DFT results

Ga4SbAs3 [P-43m] by DFT-r2SCAN -> calculated band gap 0.1 eV [lab value: GaAs0.75Sb0.25 (alloy, F-43m): band gap = 1.08 eV (film, 300 K, photoemission)]
iridium palladium nickel germanide (IrPd$_{2}$NiGe$_{2}$) [P-4m2], -0.8% strain applied along the [001] axis by DFT-PBE -> calculated band gap 0.0 eV
intermetallic CoAg [P-6m2], -3.6% strain applied along the [1-100] axis by WC -> calculated band gap 0.0 eV
In8Te3Se3S2 [P3m1] by PBE+D3(BJ) (remark: doubtful: the k-points may have missed a band edge, or a crossing of bands) -> calculated band gap 0.1 eV